When MgGa₂S₄ (No. 121) is calculated with r²SCAN shifted to the HSE06 gap, the threshold energy for direct absorption of 1 per micrometer is 3.31 eV, the calculated absorption onset relative to the band gap is 0.10 eV, the threshold energy for direct absorption of 10 per micrometer is 4.50 eV, the direct absorption coefficient at 589 nm is 0.00 per μm and the theoretical maximum power conversion efficiency of a 0.5 μm thick solar cell from direct absorption is 2.0 %.
When MgMn₃O(PO₄)₃ (No. 11) is calculated with r²SCAN+U shifted to the HSE06 gap, the threshold energy for direct absorption of 1 per micrometer is 3.04 eV, the calculated absorption onset relative to the band gap is 0.11 eV, the threshold energy for direct absorption of 10 per micrometer is 3.74 eV, the direct absorption coefficient at 589 nm is 0.00 per μm and the theoretical maximum power conversion efficiency of a 0.5 μm thick solar cell from direct absorption is 4.3 %.